First-principles data

[r²SCAN+D3(BJ)] Bi4As2S3 (P-3m1), Te substituting for S (3-fold site), 1 in 12: lattice constant a = 4.117 Å, lattice constant c = 16.42 Å, mean distance from the doped site to its 3 nearest neighbours = 3.013 Å, change in volume per atom = 1.922 %
[DFT (r2SCAN)] HfN4TaTi2 (Pmm2): lattice constant a = 3.006 Å, lattice constant b = 5.310 Å, lattice constant c = 5.178 Å